Computed values

Crystal & System & Theory & Remark & Result \\
\hline
gaseous BH3(PH3)⁺ & doublet, cation of: trihydrido(phosphine)boron & ωB97X-D3(BJ) & - & shortest central atom–ligand distance d(B–H) 1.178 Å; maximum centre-to-ligand B–H distance 1.283 Å; boron–phosphorus distance 1.909 Å; smallest hydrogen–boron–hydrogen angle 48 deg; largest angle subtended at B by two H atoms 118 deg; smallest H–B–P bond angle 114 deg \\
gaseous BH(OH2)⁻ & doublet, in loosely held pieces, anion of: aquahydridoboron & ωB97X-D3(BJ) & more diffuse functions might bind the anion more & shortest boron–hydrogen distance 1.226 Å; boron–oxygen distance 1.250 Å \\
gaseous BH3(NCMe)⁺ & doublet, cation of: (acetonitrile)trihydridoboron & ωB97X-D3(BJ) & - & shortest central atom–ligand distance d(B–H) 1.177 Å; maximum centre-to-ligand B–H distance 1.276 Å; boron–nitrogen distance 1.481 Å; smallest hydrogen–boron–hydrogen angle 52 deg; largest angle subtended at B by two H atoms 121 deg; smallest H–B–N bond angle 111 deg \\
gaseous BH2(OH2)⁻ & singlet, in loosely held pieces, anion of: aquadihydridoboron & ωB97X-D3(BJ) & - & shortest boron–hydrogen distance 1.260 Å; boron–oxygen distance 1.290 Å \\
gaseous BH3(PH3)⁻ & doublet, in loosely held pieces, anion of: trihydrido(phosphine)boron & ωB97X-D3(BJ) & the ion is at best metastable & shortest boron–hydrogen distance 1.229 Å; boron–phosphorus distance 3.285 Å \\